Formula & Symmetry & Case & Theory & Remark & Result & expt. \\
\hline
orthorhombic ordered Sn$_{0.75}$Si$_{0.25}$O$_{2}$ & Cmmm, No. 65 & neutral O self-interstitial ($\mathrm{O_{i}}$), 24-site supercell, all Δμ = 0 relative to the elemental phases & DFT (PBE) & - & formation energy 1.82 eV & - \\
Mo2WO9 & Cmmm & - & PET-OMAD-S (machine-learned potential) & doubtful: the cell and its end members may not have kept one structure & energy of mixing from WO3 and MoO3 in the P6/mmm structure 1.175 meV/atom & - \\
GeSb2Se4 & R3m & sheet, 1 layer & rVV10 & doubtful & work function 5.83 eV & - \\
HfZr2TiS8 & - & sheet & DFT (r2SCAN) & - & energy of mixing from Hf3TiS8 and Zr3TiS8 as such sheets 0.106 meV/atom & - \\
rhombohedral ScFeO$_{3}$ & R32, No. 155 & neutral O vacancy ($\mathrm{V_{O}}$) (next to 2 Fe and 2 Sc), 40 atoms per supercell & DFT (r2SCAN) & - & net spin moment of the cell 0.000 μB; largest spin moment on one atom 3.777 μB & - \\
PtSSe & - & sheet & GFN1-xTB (tight binding) & - & calculated band gap 1.25 eV & - \\
monoclinic Ti$_{2}$FeS$_{4}$ & C2/m, No. 12 & - & DFT-LDA & - & density of states within about 0.2 eV of the Fermi level 0.518 states/eV per atom & - \\
cubic Mn$_{2}$ZnSe$_{4}$ & Fd$\bar{3}$m, No. 227 & - & DFT (PBEsol) & - & lattice constant a 10.45 Å; density 5.715 g/cm³; mean distance to the nearest neighbour 2.455 Å; mean distance from Zn to its 4 nearest neighbours 2.429 Å & a = 10.9 Å (spinel) \\
TaZrSe4 & C2/c & - & PBE+D3(BJ) & - & volume 22.4 Å³ per atom & - \\
trigonal AlGa$_{5}$N$_{6}$ & P31m, No. 157 & (10$\bar{1}$0) facet, 14.4-Å-thick slab & PBEsol+D3 & - & electron affinity 3.89 eV & - \\
orthorhombic SnHfS$_{4}$ & Imma, No. 74 & - & MACE-MPA-0 (machine-learned potential) & - & bulk modulus 42 GPa & - \\
alpha-Li$_{3}$N & - & (10$\bar{1}$0) facet, 12.5-Å-thick slab & DFT (PBEsol) & - & mean distance to the nearest neighbour 2.003 Å; distance between the film's outermost nuclei 11.46 Å; shortest distance between two atoms 1.923 Å & - \\